Within DFT (PBE), a carbon-on-nitrogen substitution (site 2 of 2) in β-silicon nitride (12.5% C doping) is found to have a total spin moment m_s of the cell of 1 Bohr magnetons and a maximum site-projected spin moment of 0.373 Bohr magnetons.
A neutral zirconium-on-antimony antisite (3-fold site) in SrZrPd2Sb2 in R3m (24 atoms/cell) was studied in DFT (r2SCAN), where its total spin moment m_s of the cell equals 0.993 Bohr magnetons and its maximum site-projected spin moment equals 0.216 Bohr magnetons.